{"formula": "W3TlO9", "sg": "P6mm, hexagonal", "xc": "DFT-PBEsol", "near-Fermi-level density of states (DOS, window half-width ≈ 0.4 eV) [states/eV per atom]": 0.143}
{"formula": "TiCo6Ge6", "sg": "P6/mmm", "case": "-4.5% biaxial strain in the (0001) plane", "xc": "DFT-r2SCAN", "near-Fermi-level density of states (DOS, window half-width ≈ 0.4 eV) [states/eV per atom]": 0.691}
{"formula": "MoPtS4", "sg": "P-3m1, trigonal", "xc": "DFT (LDA)", "near-Fermi-level density of states (DOS, window half-width ≈ 0.4 eV) [states/eV per atom]": 0.346}
{"formula": "CrMn2GaN", "sg": "P4/mmm, tetragonal", "case": "67% unlike-species pairs, P4/mmm ordering", "xc": "DFT (LDA)", "near-Fermi-level density of states (DOS, window half-width ≈ 0.4 eV) [states/eV per atom]": 1.004, "electron spin polarization in an energy window around EF [%]": 9.00, "maximum local spin moment [μB]": 0.802, "ΔE vs. Pmm2 order [meV per atom]": 4.289}
{"formula": "Ti6AgAu", "sg": "I4/mmm, tetragonal", "xc": "DFT-PBE", "near-Fermi-level density of states (DOS, window half-width ≈ 0.4 eV) [states/eV per atom]": 1.573, "electron spin polarization in an energy window around EF [%]": -1.75, "maximum local spin moment [μB]": 0.171}
{"formula": "Nb3TaO8", "sg": "C222, orthorhombic", "case": "(100) in-plane biaxial strain of +2%, no out-of-plane cell relaxation", "xc": "DFT-r2SCAN", "remark": "doubtful", "near-Fermi-level density of states (DOS, window half-width ≈ 0.4 eV) [states/eV per atom]": 0.214, "ΔE vs. the undeformed cell [meV per atom]": 9.493}
{"formula": "HfNb3Si4", "sg": "Pmmn", "xc": "DFT-PBEsol", "near-Fermi-level density of states (DOS, window half-width ≈ 0.4 eV) [states/eV per atom]": 0.486}
{"formula": "LiC12", "sg": "P6/mmm, hexagonal", "xc": "DFT (LDA)", "near-Fermi-level density of states (DOS, window half-width ≈ 0.4 eV) [states/eV per atom]": 0.128}
{"formula": "Ni2PAs", "sg": "Amm2, orthorhombic", "case": "uniaxial strain ε = +3% along [010]", "xc": "DFT (LDA)", "near-Fermi-level density of states (DOS, window half-width ≈ 0.4 eV) [states/eV per atom]": 0.561}
{"formula": "Pb6C5Ge", "sg": "P31m, trigonal", "xc": "DFT-PBE", "near-Fermi-level density of states (DOS, window half-width ≈ 0.4 eV) [states/eV per atom]": 0.090}
{"formula": "HfNb5C3Ge3", "sg": "P3m1, trigonal", "xc": "DFT-PBE", "near-Fermi-level density of states (DOS, window half-width ≈ 0.4 eV) [states/eV per atom]": 0.712}
{"formula": "RuCoNi2Si8", "sg": "P2/m, monoclinic", "case": "-1% equibiaxial strain in (001)", "xc": "DFT-PBEsol", "near-Fermi-level density of states (DOS, window half-width ≈ 0.4 eV) [states/eV per atom]": 0.247}
{"formula": "TaW3S2Se6", "sg": "Pm, monoclinic", "case": "+1.5% strain along [001], no Poisson relaxation", "xc": "DFT-r2SCAN", "near-Fermi-level density of states (DOS, window half-width ≈ 0.4 eV) [states/eV per atom]": 0.236}
{"formula": "Ti3VSi8", "sg": "Amm2, orthorhombic", "case": "-0.8% equibiaxial strain in (001)", "xc": "RPBE", "near-Fermi-level density of states (DOS, window half-width ≈ 0.4 eV) [states/eV per atom]": 0.376}
{"formula": "Fe2WMoO8", "sg": "P2, monoclinic", "case": "-0.8% equibiaxial strain in (010)", "xc": "DFT-PBE", "near-Fermi-level density of states (DOS, window half-width ≈ 0.4 eV) [states/eV per atom]": 0.475, "electron spin polarization in an energy window around EF [%]": -99.48, "maximum local spin moment [μB]": 3.615, "ΔE vs. the undeformed cell [meV per atom]": 1.150, "direction-averaged in-plane stress σip (positive for tension) [GPa]": -1.898}
{"formula": "WTiSi2", "sg": "Pm", "xc": "DFT-PBEsol", "near-Fermi-level density of states (DOS, window half-width ≈ 0.4 eV) [states/eV per atom]": 0.560}
{"formula": "TaNbN2", "sg": "P3m1, trigonal", "case": "at 20 GPa", "xc": "revTPSS", "near-Fermi-level density of states (DOS, window half-width ≈ 0.4 eV) [states/eV per atom]": 0.283}
{"formula": "Hf2Zr3Ti3Si8", "sg": "Pmm2, orthorhombic", "case": "at 3 GPa", "xc": "DFT-r2SCAN", "near-Fermi-level density of states (DOS, window half-width ≈ 0.4 eV) [states/eV per atom]": 0.455}
{"formula": "Ni3Sb2PBr", "sg": "C2, monoclinic", "xc": "DFT-r2SCAN", "near-Fermi-level density of states (DOS, window half-width ≈ 0.4 eV) [states/eV per atom]": 0.485}
{"formula": "iron monoantimonide", "sg": "P63/mmc, hexagonal", "case": "nonmagnetic calculation", "xc": "DFT-PBE", "near-Fermi-level density of states (DOS, window half-width ≈ 0.4 eV) [states/eV per atom]": 1.359, "relative energy vs. the run started from ferromagnetic order [meV per Fe atom]": 142.3}
{"formula": "RbTeSeO6", "sg": "Imma, orthorhombic", "case": "in the unit cell of CsTeSeO6", "xc": "rev-vdW-DF2", "near-Fermi-level density of states (DOS, window half-width ≈ 0.4 eV) [states/eV per atom]": 0.095}
{"formula": "FeCoPt2", "sg": "Cmmm", "case": "+1.5% shear strain between [001] and [010]", "xc": "DFT-r2SCAN", "near-Fermi-level density of states (DOS, window half-width ≈ 0.4 eV) [states/eV per atom]": 0.663, "electron spin polarization in an energy window around EF [%]": -56.91, "maximum local spin moment [μB]": 3.348, "ΔE vs. the undeformed cell [meV per atom]": 1.029, "shearing stress [GPa]": 1.630}
{"formula": "W3NbS7Se", "sg": "P3m1, trigonal", "case": "(0001) in-plane biaxial strain of +2%, no out-of-plane cell relaxation", "xc": "PBE+D3(BJ)", "remark": "doubtful", "near-Fermi-level density of states (DOS, window half-width ≈ 0.4 eV) [states/eV per atom]": 0.193}
{"formula": "Ti4Ni4GeSi3", "sg": "Pm, monoclinic", "case": "applied [010]–[001] shear of +6.75%", "xc": "DFT-PBE", "near-Fermi-level density of states (DOS, window half-width ≈ 0.4 eV) [states/eV per atom]": 0.533}